| crystal | space group | method | remark | K/μ | P-wave velocity V_P [km s⁻¹] | sound velocity v_T (shear mode) [km s⁻¹] | average elastic wave velocity v_m [km s⁻¹] | Debye temp. [K] | minimum lattice thermal conductivity [W m⁻¹ K⁻¹] |
|---|---|---|---|---|---|---|---|---|---|
| ScMoC2 | P63/mmc | r2SCAN | metallic, and in good metals electrons carry most of the heat | 2.69 | 7.85 | 3.91 | 4.39 | 586 | 1.8 |
| Mg₂In₂S₅ | No. 164 | r2SCAN+rVV10 | - | 2.16 | 4.38 | 2.35 | 2.62 | 277 | 0.64 |
| NiRh₂Pt | No. 119 | r2SCAN | metallic, and in good metals electrons carry most of the heat | 2.10 | 5.39 | 2.91 | 3.25 | 406 | 1.1 |
| FeRh₃Al₂ | No. 123 | r2SCAN | metallic, and in good metals electrons carry most of the heat | 2.03 | 6.40 | 3.49 | 3.89 | 489 | 1.3 |
| W₂Ru₆B | No. 225 | r2SCAN | metallic, and in good metals electrons carry most of the heat | 1.79 | 6.42 | 3.63 | 4.04 | 507 | 1.4 |
| Hf6PtSe2 | P-62m | r2SCAN | metallic, and in good metals electrons carry most of the heat | 2.28 | 4.06 | 2.14 | 2.39 | 264 | 0.64 |
| Ca₄Pt₃Au | No. 123 | r2SCAN | metallic, and in good metals electrons carry most of the heat | 2.28 | 3.55 | 1.87 | 2.09 | 223 | 0.52 |
| Sr2Ca3LaTe6 | C2/m | r2SCAN+rVV10 | metallic, and in good metals electrons carry most of the heat | 1.64 | 3.96 | 2.30 | 2.55 | 235 | 0.46 |
| Sr5TaN4F2 | Amm2 | r2SCAN | - | 2.29 | 4.52 | 2.37 | 2.65 | 297 | 0.73 |
| MgNi2Sn | P63/mmc | r2SCAN | metallic, and in good metals electrons carry most of the heat | 2.01 | 5.30 | 2.90 | 3.23 | 392 | 1.0 |
| LaZr₉O₂₀ | No. 1 | r2SCAN | - | 2.73 | 7.08 | 3.51 | 3.94 | 514 | 1.5 |
| NdRhGe₂ | No. 63 | r2SCAN | metallic, and in good metals electrons carry most of the heat | 2.89 | 4.49 | 2.18 | 2.45 | 269 | 0.67 |
| beta-NaCaAlF₆ | - | r2SCAN | - | 2.50 | 5.86 | 2.99 | 3.35 | 425 | 1.2 |
| BaIrAgGa2 | P4/mmm | r2SCAN | metallic, and in good metals electrons carry most of the heat | 2.74 | 3.87 | 1.92 | 2.15 | 221 | 0.51 |
| Sc3Ru2PdGa3 | P-62m | r2SCAN | metallic, and in good metals electrons carry most of the heat | 4.50 | 4.82 | 1.99 | 2.26 | 262 | 0.75 |
| Ba₂Mg₃Ag₂ | No. 12 | r2SCAN | metallic, and in good metals electrons carry most of the heat | 1.97 | 3.28 | 1.81 | 2.01 | 193 | 0.40 |